Simulation summary

Within r²SCAN+rVV10, α-In2Se3-type monolayer Al2Se2Te (Se-Al-Se-Al-Te, bottom to top) (uniform polarization switching at frozen lattice from the bottom-fourfold, top-sixfold state, s is the path length over every atom, polar form with fourfold metal below) (remark: not checked against measurements) is found to have an electrostatic potential step at s = 2.5 Å (vacuum above minus below) of 0.43 V, an electrostatic potential step at s = 2.92 Å (vacuum above minus below) of 1.10 V, an electrostatic potential step at s = 3.24 Å (vacuum above minus below) of 1.36 V, an electrostatic potential step at s = 3.61 Å (vacuum above minus below) of 1.60 V, an electrostatic potential step at s = 3.96 Å (vacuum above minus below) of 1.78 V and an electrostatic potential step at s = 4.31 Å (vacuum above minus below) of 1.89 V.